Calculated properties

According to PET-MAD-S 1.6 (machine-learned potential), SnSiGe2 (space group R3m) has an average volume per atom of 25.0 A^3/atom.
At the PBE level, Si7C (space group P-43m) (+3% uniaxial strain along [001], other dimensions held) shows a N(E) within ~0.2 eV of E_F of 0.052 states/eV per atom, a strain energy of 8.450 meV per atom and a tension-positive uniaxial stress of 5.188 GPa.
According to LDA, MgCuPI (space group R3m) has a N(E) within ~0.2 eV of E_F of 0.746 states/eV per atom, a mean Fermi velocity ⟨v_F⟩ of 2.988 10⁵ m/s and a largest on-site spin moment of 0.000 Bohr magnetons.
At the LDA level, In₂GaNAs₂ (space group Imm2) (+0.8% (010) biaxial strain) shows an average volume per atom of 21.2 A^3/atom.